- amorphous SiO2 with 4.1 OH per nm², Si atom (in C4H10O2Si; bonded to 2 O, and to 2 O of the surface) of the adsorbed product of the step O-H* + O-Si(OEt)3* → (O)2Si(OEt)2* + EtOH (earlier: Si(OEt)4 binds at O-H and loses OEt as EtOH), coverage 0.69 per nm²: r²SCAN ΔSCF on r²SCAN+rVV10 geometries (remark: not checked against measurements; one small patch, and a learned potential made the glass; the surface is metastable, as it has a lower form; the product may have lower forms) core-level Si 2p3/2 binding-energy shift (relative to Si bonded to 4 O in gaseous Si(OEt)4) 1.09 eV, initial-state part of the Si 2p3/2 shift (relative to Si bonded to 4 O in gaseous Si(OEt)4) 1.62 eV, final-state (screening) part of the Si 2p3/2 shift (relative to Si bonded to 4 O in gaseous Si(OEt)4) -0.53 eV
- amorphous InGaZnO₄ (a-InGaZnO₄), In atom (bonded to 6 O at 2.07 to 2.41 Å), no defects, quench #1: HSE06 on r²SCAN geometries (remark: such values missed their lab check, which had only other elements; a learned potential made the glass) QCC C_Q for In-115 281 MHz
- a single Cu adatom on two layers of pseudomorphic Au on Ru(0001): GGA-PBEsol (remark: the same calculation in r2SCAN+rVV10 missed its lab check on metal adatoms; the added element's arrangement is assumed) adatom adsorption energy E_ads (gas-phase atom as zero, negative if bound) -2.788 eV